Q: What does HSE give for Al3In2P3S3 (Pmm2, orthorhombic)?
A: The calculated band gap is 2.37 eV.

Task: estimate the PET-OMat-S (machine-learned potential) result for the (100) surface of Tm2Au2In (P4/mbm) (3.9 Å film).
Answer: surface formation energy 1.12 J/m^2

Q: What does TPSS give for gallium substituting for indium (Ga_{In}) in Ag-In-Sn compound AgInSn (F-43m, cubic) (sublattice concentration 1/8) (remark: doubtful: it includes the strain energy of another functional's geometry)?
A: The substitution energy E_sub is 0.14 eV.

Task: estimate the HSE result for the (010) surface of Cs2PdTe2 (Immm) (12.3 Å film).
Answer: mean nearest-neighbour distance 3.078 Å, vertical distance between the film's topmost and bottommost nuclei 11.60 Å and shortest interatomic distance 2.669 Å

Task: estimate the DFT-LDA result for a (110)-oriented surface of Y-Pt-Al compound Y2PtAl (P4/mmm, tetragonal) (film 12.5 angstroms in thickness) (remark: doubtful: it includes the strain energy of another functional's geometry).
Answer: surface formation energy 1.34 J/m^2

Q: What does HSE give for a (10-11) surface slab of iron monostannide (ca. 8 Å thick, outermost tin exchanged for lead) (remark: doubtful)?
A: The work function φ is 4.13 eV.

Task: estimate the GGA-PBEsol result for a neutral Mn-on-Rh antisite (8-fold site) in Mg2MnRh3 (P4/mmm) (24-atom cell).
Answer: electronic density of states near the Fermi level (within about 0.4 eV) 0.698 states/eV per atom, spin polarization P close to the Fermi level -6.37 %, total magnetization of the cell 4.349 μ_B and maximum local spin moment 3.767 μ_B

Task: estimate the r²SCAN result for a (110)-oriented surface of Mg-Nb-Rh compound MgNb2Rh3 (P4/mmm, tetragonal) (film 8.2 angstroms in thickness).
Answer: work function φ 4.42 eV

Q: What does HSE06+D3(BJ) give for a two-dimensional structure of Nb2S4Se2W (Cm, monoclinic) (thickness 1 layer)?
A: The calculated band gap is 0.00 eV.

Task: estimate the r²SCAN+SOC result for selenium substituting for sulfur (Se_{S}) (site 3 of 4) in hafnium zirconium tantalum sulfide (HfZr2TaS8) (C2/m, monoclinic) (sublattice concentration 1/16) (remark: doubtful: it includes the strain energy of another functional's geometry).
Answer: substitution energy E_sub 0.44 eV

Task: estimate the LAK result for tin substituting for germanium (Sn_{Ge}) (site 2 of 3) in GeSi (C2, monoclinic) (sublattice concentration 1/15) (remark: doubtful: it includes the strain energy of another functional's geometry).
Answer: substitution energy E_sub 0.44 eV

Q: What does r²SCAN+rVV10 give for Fe2GeLa2Si (P4mm, tetragonal)?
A: The electronic density of states near the Fermi level (within about 0.4 eV) is 0.810 states/eV per atom.